## NiIrO4 in Cmmm
r²SCAN+U results
average Ni Bader charge: 1.44 e
average Ir Bader charge: 2.22 e
average O Bader charge: -0.92 e

## β-uranyl sulphate
DFT-r2SCAN results
me* (DOS): 45 mₑ
conduction band effective density of states Nc at 300 K: 7.7e+21 cm^-3
E_CB2 − E_CB1: 0.00 eV
hole mass: 6.8 mₑ
valence-band density-of-states effective mass: 7.7 mₑ
valence-band effective DOS at 300 K: 5.3e+20 cm^-3

## Cs3AuPo in P63/m
r²SCAN+rVV10 results
average Cs Bader charge: 0.70 e
average Au Bader charge: -0.69 e
average Po Bader charge: -1.42 e

## Pd2SnGe in Pmc21
DFT-r2SCAN results
N(EF) including spin-orbit coupling: 0.27 per eV per atom

## C24H22Mn3N28 in C2
r²SCAN+rVV10 results
number of 1s electrons per hydrogen atom in filled states: 0.6
H 1s-band center vs. VBM (occupied states): -7.56 eV

## HgNiPaSe3 in P-1
r²SCAN+rVV10 results
number of 5d electrons per mercury atom in filled states: 10
Hg 5d-band center vs. VBM (occupied states): -5.18 eV
number of 3d electrons per nickel atom in filled states: 8.7
Ni 3d-band center vs. VBM (occupied states): -1.89 eV
number of 6d electrons per protactinium atom in filled states: 2.9
number of 5f electrons per protactinium atom in filled states: 1.6

## Pt2AgIn2 in P4/mbm
DFT-r2SCAN results
atomic volume: 18.5 A^3/atom

## Ti3Ru4Ga in Pmmm
DFT-r2SCAN results
shear modulus G: 109 GPa
E-modulus: 282 GPa
Poisson's ratio σ: 0.30
calculated density: 9.06 g/cm³
bulk modulus (K): 231 GPa
universal anisotropy factor AU: 0.18

## Na3Cr3TiSe8 in R-3m
DFT-r2SCAN results
formation enthalpy: -1.13 eV/atom

## Hf4Pd15Al in P4/mmm
DFT-r2SCAN results
Hf 5d PDOS at EF (states/eV/Hf atom): 0.11
Pd 4d PDOS at EF (states/eV/Pd atom): 0.025
Al 3p PDOS at EF (states/eV/Al atom): 0.15

## Ag2SnCl6 in R-3
r²SCAN+rVV10 results
atomic volume: 23.9 A^3/atom

## Ti2Ni3Si4 in Cmce
DFT-r2SCAN results
L*: 75
CIE a*: 1
CIELAB b*: 1
C*: 2